Simulation summary

Ba₂RuOF₆ in No. 9 | HSE06 | computed band gap 0.36 eV
CuFeSe4 in P2/m | HSE06 | computed band gap 0.00 eV